Simulation summary

DFT-PBEsol gives CeTh₃O₈ in No. 166 (temperature: 300, grain: 20) a largest principal value of the PBEsol BTE lattice thermal conductivity tensor at room temperature of 11.83 W m-1 K-1, an average κL at room temperature without isotope scattering (PBEsol, phonon BTE) of 11.30 W m-1 K-1, a four-phonon scattering fraction for heat-carrying phonons at room temperature (BTE, PBEsol) of 3.3 %, a phonon mean free path at 50% cumulative lattice thermal conductivity at room temperature (BTE, PBEsol) of 33.0 nm, a κ_lat (a axis, 300 K, PBEsol BTE) of 11.83 W m-1 K-1 and a κph,b (300 K, PBEsol BTE) of 11.83 W m-1 K-1. DFT-PBEsol predicts that Cu₂HgSnSeS₃ in No. 8 (temperature: 300) (remark: without scattering by electrons) has a largest principal value of the PBEsol BTE lattice thermal conductivity tensor at room temperature of 2.49 W m-1 K-1, an average κL at room temperature without isotope scattering (PBEsol, phonon BTE) of 2.22 W m-1 K-1, a κ_lat (a axis, 300 K, PBEsol BTE) of 2.44 W m-1 K-1, a κph,b (300 K, PBEsol BTE) of 2.49 W m-1 K-1 and a c-axis lattice thermal conductivity at room temperature (BTE, PBEsol) of 1.95 W m-1 K-1. DFT-PBEsol gives LuAsO₄ in No. 88 (temperature: 300, grain: 20) a largest principal value of the PBEsol BTE lattice thermal conductivity tensor at room temperature of 9.57 W m-1 K-1, an average κL at room temperature without isotope scattering (PBEsol, phonon BTE) of 8.53 W m-1 K-1, a four-phonon scattering fraction for heat-carrying phonons at room temperature (BTE, PBEsol) of 2.8 %, a phonon mean free path at 50% cumulative lattice thermal conductivity at room temperature (BTE, PBEsol) of 43.4 nm, a κ_lat (a axis, 300 K, PBEsol BTE) of 9.57 W m-1 K-1 and a κph,b (300 K, PBEsol BTE) of 9.57 W m-1 K-1. DFT-PBEsol gives chalcopyrite AgInS₂ in No. 122 (temperature: 300) a largest principal value of the PBEsol BTE lattice thermal conductivity tensor at room temperature of 1.52 W m-1 K-1, an average κL at room temperature without isotope scattering (PBEsol, phonon BTE) of 1.44 W m-1 K-1, a four-phonon scattering fraction for heat-carrying phonons at room temperature (BTE, PBEsol) of 37.2 %, a phonon mean free path at 50% cumulative lattice thermal conductivity at room temperature (BTE, PBEsol) of 36.7 nm, a κ_lat (a axis, 300 K, PBEsol BTE) of 1.39 W m-1 K-1 and a κph,b (300 K, PBEsol BTE) of 1.39 W m-1 K-1. DFT-PBEsol predicts that Na2ZnS2 in Ibam (temperature: 300, grain: 20) has a largest principal value of the PBEsol BTE lattice thermal conductivity tensor at room temperature of 1.53 W m-1 K-1, an average κL at room temperature without isotope scattering (PBEsol, phonon BTE) of 1.22 W m-1 K-1, a four-phonon scattering fraction for heat-carrying phonons at room temperature (BTE, PBEsol) of 23.0 %, a phonon mean free path at 50% cumulative lattice thermal conductivity at room temperature (BTE, PBEsol) of 8.9 nm, a κ_lat (a axis, 300 K, PBEsol BTE) of 1.53 W m-1 K-1 and a κph,b (300 K, PBEsol BTE) of 1.05 W m-1 K-1. DFT-PBEsol gives NaCe4S5 in I4/m (temperature: 300) (remark: without scattering by electrons or spins; metallic, and in good metals electrons carry most of the heat; the lattice part leaves out scattering by electrons, so may be too high) a largest principal value of the PBEsol BTE lattice thermal conductivity tensor at room temperature of 49.59 W m-1 K-1, an average κL at room temperature without isotope scattering (PBEsol, phonon BTE) of 36.87 W m-1 K-1, a κ_lat (a axis, 300 K, PBEsol BTE) of 29.60 W m-1 K-1, a κph,b (300 K, PBEsol BTE) of 29.60 W m-1 K-1 and a c-axis lattice thermal conductivity at room temperature (BTE, PBEsol) of 49.59 W m-1 K-1. DFT-PBEsol predicts that Ca₄Ti₃SnSi₄O₂₀ in No. 2 (temperature: 300) has a largest principal value of the PBEsol BTE lattice thermal conductivity tensor at room temperature of 2.30 W m-1 K-1, an average κL at room temperature without isotope scattering (PBEsol, phonon BTE) of 2.14 W m-1 K-1, a four-phonon scattering fraction for heat-carrying phonons at room temperature (BTE, PBEsol) of 12.0 %, a phonon mean free path at 50% cumulative lattice thermal conductivity at room temperature (BTE, PBEsol) of 3.7 nm, a κ_lat (a axis, 300 K, PBEsol BTE) of 2.18 W m-1 K-1 and a κph,b (300 K, PBEsol BTE) of 2.19 W m-1 K-1. DFT-PBEsol predicts that CuPt-ordered Ga₂AsP (temperature: 300) has a largest principal value of the PBEsol BTE lattice thermal conductivity tensor at room temperature of 37.33 W m-1 K-1, an average κL at room temperature without isotope scattering (PBEsol, phonon BTE) of 37.03 W m-1 K-1, a four-phonon scattering fraction for heat-carrying phonons at room temperature (BTE, PBEsol) of 10.0 %, a phonon mean free path at 50% cumulative lattice thermal conductivity at room temperature (BTE, PBEsol) of 343.8 nm, a κ_lat (a axis, 300 K, PBEsol BTE) of 37.33 W m-1 K-1 and a κph,b (300 K, PBEsol BTE) of 37.33 W m-1 K-1. Experiment gives GaP0.5As0.5 (alloy, F-43m) a thermal conductivity of 0.14 W/(cm K) (polycrystal, 273 K, Te-, Se- or Si-doped, n = 2-4e18 cm-3).